| compound | symmetry | functional | cell volume per atom [Å³ per atom] |
|---|---|---|---|
| YSc2S3 | P-3m1 | PBEsol | 18 |